Relaxed structures from a DFT study of CH3 adsorbed on Co/Si-terminated CoSi(100) precovered with 6.8 CH3 per nm²

They can include metastable forms and reference structures, such as a clean host or a free molecule. Learned potentials proposed many of the starting structures, and made any amorphous part.

A slab (C9Co48H27Si48), relaxed in rev-vdW-DF2 with the first 48 atoms held:
132
Lattice="12.4992 0 0 -3.1248 9.3744 0 0 0 22.5" pbc="T T F"
Co 0 2.219 6
Co 6.25 2.219 6
Co 3.125 5.344 6
Co 9.374 5.344 6
Co 0 8.469 6
Co 6.25 8.469 6
Si 0.983 0 6.055
Si 7.232 0 6.055
Si 4.107 3.125 6.055
Si 10.357 3.125 6.055
Si 0.983 6.25 6.055
Si 7.232 6.25 6.055
Si 4.687 0.58 6.874
Si 10.937 0.58 6.874
Co 2.468 1.562 6.929
Co 8.718 1.562 6.929
Si 1.562 3.704 6.874
Si 7.812 3.704 6.874
Co -0.657 4.687 6.929
Co 5.593 4.687 6.929
Si -1.562 6.829 6.874
Si 4.687 6.829 6.874
Co 2.468 7.812 6.929
Co 8.718 7.812 6.929
Co 4.687 2.468 8.21
Co 10.937 2.468 8.21
Co 1.562 5.593 8.21
Co 7.812 5.593 8.21
Co -1.562 8.718 8.21
Co 4.687 8.718 8.21
Si 0.58 1.562 8.264
Si 6.829 1.562 8.264
Si 3.704 4.687 8.264
Si 9.954 4.687 8.264
Si 0.58 7.812 8.264
Si 6.829 7.812 8.264
Co 5.344 0 9.139
Co 11.594 0 9.139
Si 3.125 0.983 9.084
Si 9.374 0.983 9.084
Co 2.219 3.125 9.139
Co 8.469 3.125 9.139
Si 0 4.107 9.084
Si 6.25 4.107 9.084
Co -0.906 6.25 9.139
Co 5.344 6.25 9.139
Si 3.125 7.232 9.084
Si 9.374 7.232 9.084
Co 0.028 2.241 10.41
Co 6.257 2.241 10.411
Co 3.138 5.343 10.427
Co 9.392 5.347 10.422
Co 0.023 8.491 10.41
Co 6.274 8.466 10.403
Si 0.987 0.008 10.477
Si 4.1 3.127 10.504
Si 10.355 3.134 10.478
Si 0.979 6.233 10.503
Si 7.235 6.216 10.509
Si 4.107 9.37 10.464
Si 10.968 0.538 11.295
Si 4.707 0.562 11.311
Co 8.727 1.511 11.326
Si 1.568 3.698 11.34
Si 7.824 3.681 11.34
Si -1.545 6.798 11.309
Si 4.712 6.799 11.304
Co 8.737 7.747 11.344
Co 2.488 7.755 11.336
Co 2.467 1.548 11.4
Co -0.638 4.653 11.37
Co 5.621 4.653 11.356
Co 10.954 2.441 12.512
Co -1.537 8.705 12.523
Co 4.724 8.715 12.516
Co 4.688 2.468 12.583
Co 1.594 5.605 12.603
Co 7.858 5.579 12.628
Si 0.574 1.583 12.798
Si 6.81 1.601 12.757
Si 3.766 4.688 12.829
Si 0.576 7.83 12.77
Si 6.832 7.794 12.76
Si 9.986 4.672 12.863
Co 8.528 3.026 13.391
Co 2.282 9.3 13.371
Co 8.501 9.291 13.393
Si 9.502 0.876 13.537
Co 2.255 3.142 13.482
Co -0.835 6.17 13.475
Co 5.414 6.17 13.476
Si 3.282 7.169 13.582
Si 9.522 7.161 13.589
Si 3.285 0.901 13.652
Si 0.028 3.988 13.753
Si 6.378 4.04 13.797
H 2.279 9.073 15.142
C 8.882 1.557 15.228
H 8.561 2.656 15.216
C 2.664 7.984 15.219
C 8.902 7.972 15.225
H 8.44 9.034 15.152
C 2.447 4.032 15.253
H 1.942 4.987 15.448
C -0.75 6.479 15.445
C 5.578 6.596 15.427
C 2.825 0.818 15.518
C -0.559 3.439 15.509
H 3.514 4.165 15.473
H 8.024 1.007 15.638
H -0.353 2.364 15.63
C 6.123 3.533 15.64
H 10.858 3.604 15.595
H 5.595 7.684 15.595
H 1.76 0.996 15.723
H 6.105 2.435 15.71
H 1.839 7.445 15.701
H 8.113 7.393 15.72
H -0.839 7.543 15.684
H 0.218 6.119 15.823
H 6.515 6.168 15.81
H 9.725 1.547 15.934
H 2.03 3.268 15.926
H 3.514 8.075 15.908
H 9.754 8.114 15.901
H -0.032 9.194 15.892
H -1.546 5.934 15.975
H 4.748 6.162 16.006
H 3.43 1.561 16.058
H 5.201 3.93 16.08
H 6.966 3.916 16.236
H -0.058 3.998 16.309

A slab (C9Co48H27Si48), relaxed in rev-vdW-DF2 with the first 48 atoms held:
132
Lattice="12.4992 0 0 -3.1248 9.3744 0 0 0 22.5" pbc="T T F"
Co 0 2.219 6
Co 6.25 2.219 6
Co 3.125 5.344 6
Co 9.374 5.344 6
Co 0 8.469 6
Co 6.25 8.469 6
Si 0.983 0 6.055
Si 7.232 0 6.055
Si 4.107 3.125 6.055
Si 10.357 3.125 6.055
Si 0.983 6.25 6.055
Si 7.232 6.25 6.055
Si 4.687 0.58 6.874
Si 10.937 0.58 6.874
Co 2.468 1.562 6.929
Co 8.718 1.562 6.929
Si 1.562 3.704 6.874
Si 7.812 3.704 6.874
Co -0.657 4.687 6.929
Co 5.593 4.687 6.929
Si -1.562 6.829 6.874
Si 4.687 6.829 6.874
Co 2.468 7.812 6.929
Co 8.718 7.812 6.929
Co 4.687 2.468 8.21
Co 10.937 2.468 8.21
Co 1.562 5.593 8.21
Co 7.812 5.593 8.21
Co -1.562 8.718 8.21
Co 4.687 8.718 8.21
Si 0.58 1.562 8.264
Si 6.829 1.562 8.264
Si 3.704 4.687 8.264
Si 9.954 4.687 8.264
Si 0.58 7.812 8.264
Si 6.829 7.812 8.264
Co 5.344 0 9.139
Co 11.594 0 9.139
Si 3.125 0.983 9.084
Si 9.374 0.983 9.084
Co 2.219 3.125 9.139
Co 8.469 3.125 9.139
Si 0 4.107 9.084
Si 6.25 4.107 9.084
Co -0.906 6.25 9.139
Co 5.344 6.25 9.139
Si 3.125 7.232 9.084
Si 9.374 7.232 9.084
Co 0.018 2.222 10.422
Co 6.263 2.218 10.426
Co 9.399 5.341 10.403
Co 3.148 5.366 10.41
Co 0.028 8.49 10.41
Co 6.257 8.491 10.412
Si 0.981 0.009 10.478
Si 7.224 0.001 10.505
Si 4.104 3.108 10.502
Si 10.36 3.092 10.509
Si 7.232 6.246 10.464
Si 0.987 6.257 10.477
Si 4.693 0.573 11.339
Si 10.949 0.557 11.339
Si 1.58 3.674 11.309
Si 7.836 3.674 11.305
Co -0.637 4.622 11.345
Co 5.613 4.631 11.335
Si -1.531 6.787 11.295
Si 4.707 6.812 11.311
Co 8.727 7.761 11.326
Co 2.487 1.529 11.37
Co 8.746 1.528 11.357
Co 2.468 7.797 11.399
Co 1.588 5.581 12.523
Co 7.848 5.591 12.516
Co -1.546 8.69 12.513
Co 4.719 2.481 12.602
Co 10.983 2.454 12.628
Co 4.687 8.717 12.584
Si 6.891 1.563 12.83
Si 3.701 4.705 12.77
Si 9.957 4.669 12.761
Si 0.574 7.832 12.799
Si 6.809 7.851 12.756
Si 0.611 1.547 12.862
Co -0.874 6.166 13.393
Co 5.407 6.174 13.372
Co 8.527 9.275 13.391
Co 5.379 0.018 13.48
Co 2.291 3.046 13.474
Co 8.539 3.046 13.478
Si 9.501 7.126 13.537
Si 0.148 4.036 13.589
Si 6.407 4.043 13.582
Si 3.286 7.152 13.654
Si 3.156 0.863 13.753
Si 9.504 0.917 13.798
H 5.404 5.948 15.141
C -0.469 4.848 15.225
C 5.789 4.86 15.218
H -0.933 5.909 15.152
C 8.881 7.808 15.228
H 8.557 8.906 15.214
C 5.569 0.895 15.257
H 5.076 1.858 15.448
C 2.379 3.359 15.444
C 8.705 3.475 15.427
C 2.563 0.318 15.507
H 6.636 1.012 15.483
C 2.83 7.07 15.52
C 9.249 0.411 15.641
H 1.48 0.483 15.59
H 8.721 4.564 15.595
H 8.025 7.256 15.639
H -0.356 8.617 15.63
H -1.257 4.269 15.722
H 4.964 4.321 15.701
H 2.292 4.423 15.682
H 1.765 7.248 15.726
H 6.108 8.688 15.711
H 3.347 2.996 15.82
H 9.643 3.049 15.81
H 5.138 0.138 15.928
H 0.383 4.992 15.899
H 6.639 4.951 15.907
H 3.099 6.074 15.899
H 9.725 7.8 15.933
H 1.582 2.816 15.974
H 7.877 3.04 16.008
H 8.326 0.807 16.081
H 3.433 7.817 16.056
H 10.091 0.796 16.238
H 3.061 0.879 16.307

A slab (C9Co48H27Si48), relaxed in rev-vdW-DF2 with the first 48 atoms held:
132
Lattice="12.4992 0 0 -3.1248 9.3744 0 0 0 22.5" pbc="T T F"
Co 0 2.219 6
Co 6.25 2.219 6
Co 3.125 5.344 6
Co 9.374 5.344 6
Co 0 8.469 6
Co 6.25 8.469 6
Si 0.983 0 6.055
Si 7.232 0 6.055
Si 4.107 3.125 6.055
Si 10.357 3.125 6.055
Si 0.983 6.25 6.055
Si 7.232 6.25 6.055
Si 4.687 0.58 6.874
Si 10.937 0.58 6.874
Co 2.468 1.562 6.929
Co 8.718 1.562 6.929
Si 1.562 3.704 6.874
Si 7.812 3.704 6.874
Co -0.657 4.687 6.929
Co 5.593 4.687 6.929
Si -1.562 6.829 6.874
Si 4.687 6.829 6.874
Co 2.468 7.812 6.929
Co 8.718 7.812 6.929
Co 4.687 2.468 8.21
Co 10.937 2.468 8.21
Co 1.562 5.593 8.21
Co 7.812 5.593 8.21
Co -1.562 8.718 8.21
Co 4.687 8.718 8.21
Si 0.58 1.562 8.264
Si 6.829 1.562 8.264
Si 3.704 4.687 8.264
Si 9.954 4.687 8.264
Si 0.58 7.812 8.264
Si 6.829 7.812 8.264
Co 5.344 0 9.139
Co 11.594 0 9.139
Si 3.125 0.983 9.084
Si 9.374 0.983 9.084
Co 2.219 3.125 9.139
Co 8.469 3.125 9.139
Si 0 4.107 9.084
Si 6.25 4.107 9.084
Co -0.906 6.25 9.139
Co 5.344 6.25 9.139
Si 3.125 7.232 9.084
Si 9.374 7.232 9.084
Co 0.01 2.229 10.406
Co 6.267 2.236 10.418
Co 3.149 5.347 10.415
Co 9.384 5.341 10.425
Co 0.024 8.477 10.401
Co 6.274 8.494 10.409
Si 7.234 0.013 10.479
Si 4.106 3.121 10.495
Si 10.349 3.115 10.515
Si 0.989 6.237 10.477
Si 7.227 6.228 10.503
Si -2.14 9.371 10.47
Si 4.697 0.548 11.317
Si 10.961 0.562 11.32
Co 2.473 1.525 11.345
Si 1.566 3.686 11.318
Si 7.814 3.693 11.339
Co -0.637 4.661 11.321
Si -1.54 6.794 11.303
Si 4.71 6.793 11.306
Co 2.483 7.761 11.33
Co 8.731 7.751 11.338
Co 8.736 1.542 11.406
Co 5.609 4.644 11.369
Co -1.534 8.688 12.519
Co 4.715 8.698 12.516
Co 4.682 2.439 12.568
Co 10.984 2.479 12.615
Co 1.618 5.608 12.56
Co 7.836 5.594 12.605
Si 0.602 1.519 12.774
Si 6.824 1.592 12.795
Si 10.002 4.693 12.845
Si 0.571 7.813 12.769
Si 6.821 7.822 12.766
Si 3.744 4.666 12.863
Co 2.233 3.044 13.401
Co 2.276 9.294 13.38
Co 8.525 9.285 13.383
Co 8.543 3.116 13.473
Co -0.845 6.132 13.495
Co 5.417 6.155 13.476
Si 0.102 4.06 13.596
Si 9.522 7.149 13.59
Si 3.272 7.155 13.565
Si 3.247 0.893 13.705
Si 9.545 0.902 13.674
Si 6.305 3.99 13.783
H 2.091 3.089 15.163
C 1.008 3.475 15.219
C 2.639 7.944 15.207
C 8.876 7.941 15.224
H 2.27 9.037 15.15
H 8.513 9.038 15.153
C 8.876 3.878 15.288
C 9.076 0.737 15.53
C 5.759 3.416 15.544
H 9.943 3.772 15.536
H 8.565 4.913 15.489
C -0.764 6.305 15.486
C 5.491 6.431 15.451
C 2.842 0.63 15.569
H 4.671 3.546 15.641
H 8.009 0.911 15.729
H 5.992 2.345 15.652
H 0.446 2.673 15.718
H 1.803 7.4 15.663
H 8.031 7.405 15.672
H 5.382 7.492 15.697
H 1.763 0.706 15.766
H 0.259 6.074 15.816
H 6.461 6.082 15.835
H -0.985 7.336 15.784
H 8.289 3.207 15.931
H 1.107 4.353 15.873
H 3.478 8.01 15.911
H 9.703 8.013 15.942
H 0.063 9.018 15.901
H 6.216 9.102 15.873
H -1.455 5.632 16.015
H 4.699 5.87 15.97
H 9.673 1.461 16.104
H 3.368 1.396 16.162
H 6.253 3.981 16.345

A slab (C9Co48H27Si48), relaxed in rev-vdW-DF2 with the first 48 atoms held:
132
Lattice="12.4992 0 0 -3.1248 9.3744 0 0 0 22.5" pbc="T T F"
Co 0 2.219 6
Co 6.25 2.219 6
Co 3.125 5.344 6
Co 9.374 5.344 6
Co 0 8.469 6
Co 6.25 8.469 6
Si 0.983 0 6.055
Si 7.232 0 6.055
Si 4.107 3.125 6.055
Si 10.357 3.125 6.055
Si 0.983 6.25 6.055
Si 7.232 6.25 6.055
Si 4.687 0.58 6.874
Si 10.937 0.58 6.874
Co 2.468 1.562 6.929
Co 8.718 1.562 6.929
Si 1.562 3.704 6.874
Si 7.812 3.704 6.874
Co -0.657 4.687 6.929
Co 5.593 4.687 6.929
Si -1.562 6.829 6.874
Si 4.687 6.829 6.874
Co 2.468 7.812 6.929
Co 8.718 7.812 6.929
Co 4.687 2.468 8.21
Co 10.937 2.468 8.21
Co 1.562 5.593 8.21
Co 7.812 5.593 8.21
Co -1.562 8.718 8.21
Co 4.687 8.718 8.21
Si 0.58 1.562 8.264
Si 6.829 1.562 8.264
Si 3.704 4.687 8.264
Si 9.954 4.687 8.264
Si 0.58 7.812 8.264
Si 6.829 7.812 8.264
Co 5.344 0 9.139
Co 11.594 0 9.139
Si 3.125 0.983 9.084
Si 9.374 0.983 9.084
Co 2.219 3.125 9.139
Co 8.469 3.125 9.139
Si 0 4.107 9.084
Si 6.25 4.107 9.084
Co -0.906 6.25 9.139
Co 5.344 6.25 9.139
Si 3.125 7.232 9.084
Si 9.374 7.232 9.084
Co 0.018 2.222 10.422
Co 6.263 2.218 10.426
Co 9.399 5.341 10.403
Co 3.148 5.366 10.41
Co 0.028 8.49 10.41
Co 6.257 8.491 10.412
Si 0.981 0.008 10.478
Si 7.224 0.001 10.505
Si 4.104 3.108 10.502
Si 10.36 3.092 10.509
Si 7.232 6.246 10.464
Si 0.987 6.258 10.477
Si 4.693 0.573 11.339
Si 10.949 0.557 11.339
Si 1.58 3.673 11.309
Si 7.836 3.674 11.304
Co -0.637 4.622 11.345
Co 5.613 4.631 11.335
Si -1.531 6.787 11.295
Si 4.707 6.812 11.311
Co 8.727 7.761 11.326
Co 2.487 1.528 11.371
Co 8.746 1.528 11.357
Co 2.467 7.797 11.399
Co 1.588 5.581 12.523
Co 7.848 5.59 12.516
Co -1.546 8.69 12.513
Co 4.718 2.481 12.602
Co 10.982 2.454 12.628
Co 4.687 8.717 12.584
Si 6.891 1.563 12.829
Si 3.701 4.705 12.77
Si 9.956 4.669 12.76
Si 0.574 7.832 12.799
Si 6.809 7.851 12.757
Si 0.611 1.547 12.862
Co -0.874 6.165 13.393
Co 5.407 6.175 13.372
Co 8.527 9.275 13.391
Co 5.379 0.017 13.48
Co 2.291 3.046 13.474
Co 8.539 3.046 13.478
Si 9.502 7.125 13.537
Si 0.148 4.036 13.589
Si 6.407 4.044 13.582
Si 3.285 7.152 13.655
Si 3.157 0.863 13.753
Si 9.504 0.915 13.797
H 5.402 5.948 15.141
C -0.47 4.848 15.225
C 5.79 4.861 15.219
H -0.933 5.909 15.152
C 8.881 7.805 15.229
H 8.557 8.903 15.216
C 5.566 0.894 15.258
H 5.076 1.859 15.448
C 2.379 3.359 15.443
C 8.704 3.475 15.427
C 2.561 0.317 15.506
H 6.633 1.009 15.485
C 2.828 7.069 15.52
C 9.25 0.414 15.641
H 1.477 0.481 15.586
H 8.719 4.564 15.594
H 8.024 7.253 15.639
H -0.358 8.617 15.63
H -1.257 4.269 15.722
H 4.966 4.32 15.703
H 2.292 4.423 15.681
H 1.763 7.246 15.726
H 6.114 8.691 15.715
H 3.347 2.996 15.819
H 9.642 3.05 15.81
H 5.132 0.139 15.93
H 0.383 4.992 15.9
H 6.64 4.954 15.907
H 3.098 6.073 15.898
H 9.724 7.797 15.935
H 1.582 2.816 15.973
H 7.876 3.04 16.007
H 8.327 0.808 16.08
H 3.431 7.816 16.057
H 10.091 0.804 16.237
H 3.056 0.879 16.307

A slab (C8Co48H24Si48), relaxed in rev-vdW-DF2 with the first 48 atoms held:
128
Lattice="12.4992 0 0 -3.1248 9.3744 0 0 0 22.5" pbc="T T F"
Co 0 2.219 6
Co 6.25 2.219 6
Co 3.125 5.344 6
Co 9.374 5.344 6
Co 0 8.469 6
Co 6.25 8.469 6
Si 0.983 0 6.055
Si 7.232 0 6.055
Si 4.107 3.125 6.055
Si 10.357 3.125 6.055
Si 0.983 6.25 6.055
Si 7.232 6.25 6.055
Si 4.687 0.58 6.874
Si 10.937 0.58 6.874
Co 2.468 1.562 6.929
Co 8.718 1.562 6.929
Si 1.562 3.704 6.874
Si 7.812 3.704 6.874
Co -0.657 4.687 6.929
Co 5.593 4.687 6.929
Si -1.562 6.829 6.874
Si 4.687 6.829 6.874
Co 2.468 7.812 6.929
Co 8.718 7.812 6.929
Co 4.687 2.468 8.21
Co 10.937 2.468 8.21
Co 1.562 5.593 8.21
Co 7.812 5.593 8.21
Co -1.562 8.718 8.21
Co 4.687 8.718 8.21
Si 0.58 1.562 8.264
Si 6.829 1.562 8.264
Si 3.704 4.687 8.264
Si 9.954 4.687 8.264
Si 0.58 7.812 8.264
Si 6.829 7.812 8.264
Co 5.344 0 9.139
Co 11.594 0 9.139
Si 3.125 0.983 9.084
Si 9.374 0.983 9.084
Co 2.219 3.125 9.139
Co 8.469 3.125 9.139
Si 0 4.107 9.084
Si 6.25 4.107 9.084
Co -0.906 6.25 9.139
Co 5.344 6.25 9.139
Si 3.125 7.232 9.084
Si 9.374 7.232 9.084
Co 0.006 2.23 10.414
Co 6.271 2.236 10.415
Co 3.15 5.347 10.42
Co 9.384 5.343 10.425
Co 0.025 8.472 10.407
Co 6.271 8.492 10.411
Si 7.234 0.01 10.48
Si 4.109 3.13 10.484
Si 10.346 3.118 10.506
Si 0.994 6.235 10.483
Si 7.228 6.231 10.504
Si -2.14 9.369 10.468
Si 4.709 0.546 11.306
Si 10.957 0.556 11.316
Co 2.474 1.524 11.341
Si 1.586 3.684 11.324
Si 7.815 3.697 11.337
Co -0.637 4.669 11.314
Si -1.538 6.795 11.31
Si 4.706 6.8 11.31
Co 2.484 7.761 11.345
Co 8.738 7.75 11.34
Co 8.727 1.543 11.402
Co 5.611 4.654 11.368
Co 4.691 2.452 12.538
Co -1.526 8.699 12.527
Co 4.709 8.708 12.527
Co 10.953 2.471 12.607
Co 1.626 5.606 12.586
Co 7.838 5.6 12.608
Si 0.574 1.54 12.755
Si 6.818 1.583 12.797
Si 10.001 4.697 12.843
Si 0.571 7.788 12.769
Si 6.821 7.824 12.768
Si 3.739 4.66 12.862
Co 2.232 9.305 13.409
Co 8.527 9.286 13.379
Co 2.197 3.057 13.452
Co 8.537 3.12 13.467
Si 0.09 4.046 13.473
Co -0.839 6.12 13.524
Co 5.409 6.168 13.479
Si 3.232 0.901 13.563
Si 3.274 7.17 13.579
Si 9.528 7.157 13.594
Si 9.533 0.89 13.669
Si 6.313 4.002 13.762
C 2.559 1.592 15.24
H 2.15 2.67 15.248
C 2.602 7.924 15.218
C 8.928 7.971 15.235
H 2.15 8.991 15.165
H 8.546 9.058 15.159
C 8.876 3.897 15.277
C 9.091 0.746 15.533
C 5.76 3.438 15.522
H 9.947 3.823 15.519
H 8.535 4.922 15.482
C -0.72 6.346 15.51
C 5.484 6.455 15.453
H 1.733 0.988 15.641
H 5.979 2.365 15.637
H 4.677 3.592 15.629
H 8.028 0.927 15.745
H 1.795 7.328 15.662
H -0.644 7.423 15.733
H 8.109 7.433 15.73
H 5.358 7.513 15.701
H 6.467 6.124 15.821
H 8.309 3.207 15.918
H 0.188 5.844 15.88
H 3.43 8.038 15.93
H 9.79 8.058 15.911
H 6.231 9.113 15.879
H 3.395 1.632 15.954
H -1.583 5.93 16.048
H 4.708 5.878 15.978
H 9.7 1.474 16.089
H 6.27 4.003 16.314
